Computed values

Sc3N (R-3c); SevenNet-0 (machine-learned potential); heat of formation -0.99 eV per atom
In₇PAs₆ (#160); r2SCAN+D4; heat of formation -0.37 eV per atom
InCdIr₄Sr₄Si₂ (#107); r2SCAN+SOC; heat of formation -0.54 eV per atom
Mn₂LiIO₆ (#146); WC (remark: doubtful: it includes the strain energy of another functional's geometry); heat of formation -1.23 eV per atom